First-principles data

Compound, Space group, Case, Functional, Remark, Result
(11-20)-oriented Cd2CsP2Rb surface, "P-3m1, No. 164", 4.4 Å slab, DFT-PBEsol, -, specific surface energy 0.37 J m⁻²
(0 1 0)-oriented CdMgSe3Zn surface, "Imm2, No. 44", 6.2 Å slab, DFT-r2SCAN, -, CBM depth below vacuum 3.60 eV
Al4Ir5W, "P4/mmm, No. 123", -, rev-vdW-DF2, -, density of states N(E) averaged over approximately E_F ± 0.2 eV 0.244 states/eV per atom
ordered Sn0.0625Si0.4375Ge0.5, "P-42m, No. 111", "Ge_Si^× defect (site 4 of 4), 32-site supercell", DFT-HSE06, -, theoretical largest E_g near the Fermi energy 1.045 eV; theoretical energy separation between the highest filled and lowest empty states 1.045 eV
Rb6In5GeAs6, C2/m, close pair, DFT-HSE06, doubtful: it includes the strain energy of another functional's geometry, pair binding energy (negative = bound) -0.407 eV
monoclinic C5Nb6, -, "Ag_Nb defect (site 2 of 2), site fraction 1/18", DFT-r2SCAN, doubtful: a label or description may not fit the structure that was computed, "doped-site bond distance d_avg, averaged over the 5 nearest neighbours 2.508 Å"
GaIr2SiY, "P4/nmm, No. 129", -, PET-OMat-S (machine-learned potential), without LO-TO splitting, highest Γ-point phonon frequency 464 cm-1
BiIO4, "Pca2_1, No. 29", "P_O defect (site 2 of 4), site fraction 1/16", rVV10, -, net spin magnetisation per cell 1 Bohr magnetons; maximum atom-resolved spin moment 0.458 Bohr magnetons
MgPd3O6, Cmmm, "Au substituting for Pd (6-fold site), 1 in 12", DFT-HSE06, doubtful, theoretical largest E_g near the Fermi energy 0.952 eV
(1 0 0)-oriented AlHf4P surface, "I422, No. 97", 6.5 Å slab, DFT (LDA), doubtful: it includes the strain energy of another functional's geometry, specific surface energy 2.69 J m⁻²
Ba2Ag5BiS6, C2/m, "Se substituting for S (next to 1 Ag, 3 Ba and 2 Bi), 1 in 18", GAM, doubtful: it includes the strain energy of another functional's geometry, ΔE_sub 0.18 eV
MnNi3Zn2, "P-3m1, No. 164", -, DFT-PBEsol, -, density of states N(E) averaged over approximately E_F ± 0.4 eV 0.563 states/eV per atom; spin polarisation near the Fermi level -16.13 %; elastic constant C11 299.1 GPa; elastic constant C12 134.5 GPa; elastic constant C13 88.57 GPa; elastic constant C33 343.1 GPa
Sb2SSeTe, Cm, "sheet, 1 layer", r²SCAN+D3(BJ), -, cleaving energy 0.33 J m⁻²
(1 0 0)-oriented CaInMg surface, "P4/nmm, No. 129", 17.8 Å slab, DFT-PBEsol, -, vacuum work function 3.32 eV
(1 1 0)-oriented Co4Ir3Pt surface, "P4mm, No. 99", 3.7 Å slab, PET-OMat-S (machine-learned potential), -, specific surface energy 2.46 J m⁻²
CsF6FeGa, "P312, No. 149", -, DFT-HSE06, -, theoretical energy separation between the highest filled and lowest empty states 3.624 eV; maximum atom-resolved spin moment 3.737 Bohr magnetons